Simulation summary

the intermediate in the aqueous oxidation of the Ge-Si bond of Ge(SiH3)3-SiH3 (a cluster model of SiGe) by H2O2 with HF (3 further explicit waters, etchant at 1 mol/L, its parts already together, multistep oxidation; at this point: with the bond whole) was studied in ωB97M-V/SMD//B3LYP-D4, where its Ge-Si Wiberg bond order (bond to the leaving group) equals 0.88, its intrinsic atomic orbital charge on the central Ge equals -0.32 e and its intrinsic atomic orbital charge on the leaving Si equals 0.59 e.